Crystal; Symmetry; Case; Method; Remark; Result
CoAu3; R-3m; -; DFT (r2SCAN); -; magnetization M 0.52 μB per atom
Ta3P5; Cmcm; +3% biaxial strain in the (010) plane; TM; doubtful: this method may have relaxed the cell to another structure than the given one; "average DOS within approximately ±0.4 eV of the Fermi level 0.409 states/eV per atom; strain energy E_s 0.627 meV/atom; mean in-plane stress σ_∥ (positive = tensile) 3.311 GPa"